Calculated properties

unsupported (001) nanosheet comprising 6 cationic layers of m-Hf0.5Zr0.5O2 (P21/c), Hf and Zr in alternate planes, 2×1 cell, bare, doped with 1 Ge for Hf per 53 Å² cell, dopants in the second cation layer at the face with the lower vacuum level before doping | PBEsol on r2SCAN+rVV10 geometries (remark: not checked against measurements) | E_sol (from rutile GeO2, releasing m-HfO2): 0.483 eV per Ge | vacuum-level shift on doping at the face where the level was initially higher minus that at the face where it was initially lower: -0.10 eV
freestanding (110)-oriented rutile SnO2 (P42/mnm) film 6 cation layers thick, 2×1 cell, bare, 1 Ge_Sn per 43 Å² cell, dopants in the outermost cation layer | PBEsol on r2SCAN+rVV10 geometries (remark: not checked against measurements) | solution energy (taking up rutile GeO2 and giving off rutile SnO2): 0.325 eV per Ge | change in the vacuum level difference across the slab relative to the undoped slab (surface closer to the dopants minus surface farther away): 0.21 eV